First-principles data

Ru, -1% biaxial strain in the (0001) plane by optB88-vdW (remark: doubtful) → total energy per atom referenced to zero strain 5.443 meV per atom
orthorhombic ScPb2TaO6 (Amm2), +1.5% biaxial strain in the (100) plane by SevenNet-0+D3(BJ) (machine-learned potential) → total energy per atom referenced to zero strain 3.354 meV per atom, avg. in-plane stress (+ = tension) 2.448 GPa
C54 TiSi2, +0.5% biaxial strain in the (001) plane by SevenNet-l3i5 (machine-learned potential) → total energy per atom referenced to zero strain 0.603 meV per atom, avg. in-plane stress (+ = tension) 1.359 GPa
tetragonal ordered PbZr0.5Ti0.5O3 (I4mm), -1.6% biaxial strain in the (001) plane by PBEsol → total energy per atom referenced to zero strain 4.497 meV per atom, avg. in-plane stress (+ = tension) -3.128 GPa
orthorhombic TiVO4 (Cmmm), +2.4% biaxial strain in the (100) plane by PET-OMat-S (machine-learned potential) → total energy per atom referenced to zero strain 19.45 meV per atom, avg. in-plane stress (+ = tension) 11.72 GPa
β-Si3N4 (P6_3/m), -1.5% uniaxial strain along [0001] by PET-OMat-S (machine-learned potential) → total energy per atom referenced to zero strain 3.560 meV per atom, σ (uniaxial, tension positive) -7.286 GPa
ordered Hf0.4Zr0.6S2, 2D sheet, -2.4% biaxial strain in its plane by PET-MAD-S 1.6 (machine-learned potential) → total energy per atom referenced to zero strain 12.88 meV per atom, average in-plane stress (tensile positive) -2.294 N/m
tetragonal ordered Mg0.4Cd0.2Hg0.4Te (I-4m2), +3% biaxial strain in the (110) plane, other dimensions held by PET-MAD-S 1.6 (machine-learned potential) → total energy per atom referenced to zero strain 14.47 meV per atom, avg. in-plane stress (+ = tension) 2.098 GPa